Task: estimate the r2SCAN-L result for KAg2SbSe4 (space group I-42m) (remark: doubtful: the gap is so narrow that the bands may be crossed or inverted).
Answer: calculated smallest direct gap 0.673 eV

Task: estimate the SevenNet-0 (machine-learned potential) result for Rb2SnBrCl3I2 (space group Fmm2, orthorhombic).
Answer: max. Γ phonon freq. (computed cell) 263.3 1/cm

Q: What does SOGGA give for PbRuTeO6 (space group P312) (+2% biaxial strain in the (0001) plane, other dimensions held)?
A: The maximum spin magnetic moment on a single atom is 1.403 Bohr magnetons, the strain energy Es is 10.70 meV atom⁻¹ and the mean in-plane normal stress in the tension-positive convention is 6.298 GPa.

Task: estimate the LDA result for KSr2O6I (space group R-3, rhombohedral) (+1.5% (11-20) biaxial strain, out-of-plane dimension fixed).
Answer: strain energy Es 3.141 meV atom⁻¹ and mean in-plane normal stress in the tension-positive convention 2.163 GPa

Task: estimate the PBEsol result for Ru4Cu3NiP4 (space group P-43m, cubic) (remark: without LO-TO splitting).
Answer: top zone-centre optical mode 425 1/cm

Task: estimate the HSEsol result for Ca2Y2AgAuTe6 (space group Amm2, orthorhombic) ((001) in-plane biaxial strain of -1%).
Answer: calculated smallest direct gap 1.378 eV

Task: estimate the HSE06 result for NaAlAsH (space group P63mc, hexagonal).
Answer: lowest ω_opt(Γ) (< 0 if imaginary) 57.03 1/cm

Q: What does PBEsol+SOC give for W2MoCr (space group Fm-3m, cubic)?
A: The calculated band gap Eg is 0.00 eV.